Simulation summary

a (100)-oriented intermetallic AuAg2In surface (space group I4/mmm) (8.2 Å film) was studied in DFT (LDA) (remark: doubtful: it includes the strain energy of another functional's geometry), where its surface energy per unit area equals 1.22 J/m2.
a (100)-oriented intermetallic Ta2Mo9 surface (space group P-1) (15.5 Å film) was studied in DFT-HSE06 (remark: doubtful: it includes the strain energy of another functional's geometry), where its surface energy per unit area equals 3.68 J/m2.